DFT results

## Ni2Si (Pnma), Ar migration by the interstitial mechanism, at rest Ar takes a site of Si and pushes that atom out
r2SCAN+rVV10 on rescaled r2SCAN geometries results
remark: not checked against measurements; the whole cell distorts with the interstitial, so it may depend much on the cell's size; the small cell strains the interstitial, raising its energy; the small cell strains the saddle, raising its energy; one hop wasn't confirmed by a DFT saddle, so a barrier may be higher; a lower path may have been missed; reaching this path from the most stable site may cost more
activation energy for migration along [010] neglecting zero-point energy: 0.82 eV
Em along [010] (incl. r2SCAN ZPE): 0.81 eV